Calculated properties

r2SCAN molecular dynamics gives one impact of a neutral 25 eV Ar atom on dimerized Si(100) (2×1) with a single H chemisorbed on every dimer atom (incident along the normal, on a line that passes 1.92 Å from Si 1.2 Å below the top and 0.14 Å from Si 2.5 Å below the top, slab at 0 K, depths below the host's highest atom, negative above it) (remark: one trajectory, not a mean) a potential energy change at 40.2 fs of 13.77 eV, a potential energy change at 42.1 fs of 13.11 eV, a potential energy change at 166.7 fs of 18.51 eV, a potential energy change at 292.1 fs of 14.06 eV, a potential energy change at 417.5 fs of 12.40 eV and a potential energy change at 542.9 fs of 10.66 eV.